With PET-MAD-S 1.6 (machine-learned potential), we obtain for ordered HgSe0.4Te0.6 (#166) a formation energy of -0.07 eV per atom. With DFT (PBE), we obtain for Ga4Cr (#12) a formation energy of 0.06 eV per atom. Calculations on ordered Sn0.25Si0.75O2 (#156) with MACE-MPA-0 (machine-learned potential) yield a volume of 19.8 Å³ per atom. Calculations on Re2Cr2O9 (#43) with DFT (r2SCAN) yield a largest spin moment on one atom of 2.800 μB.